PBEsol predicts that LaAl4Si3 [R-3m] has a ρ of 3.43 g/cm3 and a density of states at the Fermi level of 0.42 per eV per atom.